Simulation summary

Within r2SCAN meta-GGA, Zr8W16O63Te [R3, rhombohedral] is found to have a formation energy per atom of -2.60 eV per atom.